When In5GaN3As3 (Cm) is calculated with PBEsol, the mean distance from the N site to its 4 nearest neighbours is 2.218 Å.
We ran PBEsol on Ga3PNSb (No. 8) and found that its mean distance from the N site to its 4 nearest neighbours is 2.028 Å.
We ran PBEsol on Ga3AlNAs3 (Pm) and found that its mean distance from the N site to its 4 nearest neighbours is 2.048 Å.